Calculated properties

r2SCAN on HSE06 geometries run on monoclinic hafnium oxide (P2₁/c), interstitial nitrogen complexed with interstitial nitrogen, charge +1, spin 1/2, about C1 symmetry, nucleus: Hf with 7 O at 2.04 to 2.52 Å and 2 N at 2.12 to 2.64 Å, 2.12 Å from the atom with the most spin (remark: this charge is never the stable one; the isotropic part lacks core polarization) finished: isotropic ¹⁷⁷Hf hyperfine coupling a = 35.8 MHz, axial ¹⁷⁷Hf hyperfine coupling b (A∥ = a + 2b) = 3.13 MHz